Computed values

compound, system, functional, remark, result
Pmc21 MgZnO₂ doped with 2.6×10^21 cm^-3 Ce on Zn sites (12.5% substitution), "ordered alloy supercell, periodic charge-neutral doping, pristine r2SCAN lattice constants, SOC not included", LAK on r2SCAN geometries, not checked against measurements, "energy shift on doping of the lowest component of the split valence band maximum in the majority-spin channel -0.474 eV; spectral weight, lowest split VBM level (majority spin) 9 %; shift of the second-lowest majority-spin VBM-derived level upon doping -0.084 eV; spectral weight of the second-lowest majority-spin level derived from the valence-band edge 75 %"
dissociation of adsorbed Ni(CH₃)Cl into adsorbed NiCl and CH₃ on the Al-terminated NiAl(100) surface, -, r2SCAN+rVV10//rev-vdW-DF2, this method puts whole depositions too far uphill, reaction energy for separately adsorbed reactants and products -0.02 eV